DFT results

| Crystal | Space group | Case | Theory | Result |
|---|---|---|---|---|
| Mg₄NiO₈Zn₃ | P3m1, no. 156 | - | rigid-ion Morse (force field) | shear modulus (Hill average) 33.25 GPa; Young's modulus (Hill average) 92.07 GPa; elastic constant C11 189.6 GPa; elastic constant C12 127.0 GPa; elastic constant C13 111.5 GPa; elastic constant C33 141.5 GPa |
| Ba₂O₃Zn | C2/c, no. 15 | substitutional Ru impurity at the Zn site (Ru_Zn), site fraction 1/4 | DD-r²SCANH | theoretical widest gap near the Fermi level 2.993 eV; theoretical gap between filled and empty levels 2.993 eV |